Simulation summary

When tetragonal Pb₂HfTiO₆ (P4/mmm, no. 123) (pressurized to 8 GPa) is calculated with HSE06, the computed band gap E_g is 2.81 eV. We ran HSE06@PBE on NaCl-type lithium hydride (ε_[110] = -1.5%, uniaxial) and found that its computed band gap E_g is 3.85 eV.